First-principles data

When Hf<sub>6</sub>C<sub>5</sub> (space group C2/m, monoclinic) is calculated with LDA, the ΔE<sub>f</sub> is -1.00 eV atom⁻¹. We ran SevenNet-l3i5 (machine-learned potential) on LiNbSe3 (space group C2/m) (remark: doubtful: it relaxed to a cell whose proportions differ from the given one's by over 8%) and found that its bulk modulus K is 22 GPa. When InGaPAs (space group P3m1) is calculated with GW (G0W0 from PBE), the computed minimum direct energy gap is 0.558 eV. When PbSiGe<sub>2</sub> (space group P3m1, trigonal) is calculated with r2SCAN+rVV10 (remark: doubtful: it includes the strain energy of another functional's geometry), the ΔE<sub>f</sub> is 0.26 eV atom⁻¹. When AuSe<sub>2</sub>NbO<sub>7</sub> (space group Cmcm, orthorhombic) (using the AgSe<sub>2</sub>NbO<sub>7</sub> cell parameters) is calculated with HSE06, the computed band gap E<sub>g</sub> is 1.88 eV. We ran PBE on ordered Ga<sub>1.5</sub>Al<sub>0.5</sub>O<sub>3</sub> (space group Cm, monoclinic) and found that its m<sub>e</sub>* is 0.26 m_0. When cesium hexaiodostannate(IV) double perovskite (under uniaxial strain of -1% in the [111] direction) is calculated with PBE+D3(BJ), the computed minimum direct energy gap is 0.242 eV. We ran rigid-ion Morse (force field) on ZrNiLi<sub>2</sub>O<sub>4</sub> (space group C2/m, monoclinic) and found that its lowest optical phonon frequency at Γ (imaginary shown as negative) is 111.1 cm-1. We ran PBEsol on B2NP (space group P-4m2) and found that its Hill-averaged shear modulus G<sub>H</sub> is 214.5 GPa, its polycrystalline Young's modulus (Hill) is 492.0 GPa, its C<sub>11</sub> is 516.3 GPa, its C<sub>12</sub> is 39.99 GPa and its C<sub>13</sub> is 118.7 GPa. When ordered Ba<sub>0.5</sub>Sr<sub>0.5</sub>Zr<sub>0.5</sub>Ti<sub>0.5</sub>O<sub>3</sub> (space group Pmm2, orthorhombic) (under uniaxial strain of +1.5% in the [001] direction) is calculated with PBEsol, the strain-induced change in total energy is 1.363 meV per atom and the uniaxial normal stress (compression negative) is 2.264 GPa. When NbMoS<sub>2</sub>Se<sub>2</sub> (space group P-6m2, hexagonal) is calculated with r2SCAN, the computed band gap E<sub>g</sub> is 0.00 eV. We ran rigid-ion Morse (force field) on ordered Ge<sub>0.5</sub>Sn<sub>0.5</sub>O<sub>2</sub> (space group Cmmm, orthorhombic) (under uniaxial strain of +3% in the [010] direction) (remark: without LO-TO splitting) and found that its ω<sub>max</sub>(Γ) is 890 cm-1.